With harmonic transition-state theory on optB88-vdW//rev-vdW-DF2, we obtain for Al(CH3)ClI_ads → Al(CH3)Cl_ads + I_ads on aluminum-terminated Al3Ta(110) (remark: the same calculation in rev-vdW-DF2 missed its lab check on barriers) a log10 k_fwd (s⁻¹) at 200 °C of 9.1, a log10 k_fwd (s⁻¹) at 300 °C of 9.7, a log10 k_fwd (s⁻¹) at 400 °C of 10.2, a lg(k_rev/s⁻¹) at 300 °C, site-normalised, unit coverages of 11.7 and a log10 of the reactive sticking coefficient at 300 °C of 0.0.